Calculated properties

At the r2SCAN+rVV10 level, Br6K3NaTl2 [No. 12] shows a field gradient Vzz (Na) of -0.041 ×10²¹ V/m², a field gradient's asymmetry (Na) of 0.16, a quadrupole coupling size (Na) of 0.102 MHz, a highest NQR line (Na) of 0.051 MHz, a field gradient Vzz (Tl) of 1.66 ×10²¹ V/m² and a field gradient's asymmetry (Tl) of 0.08.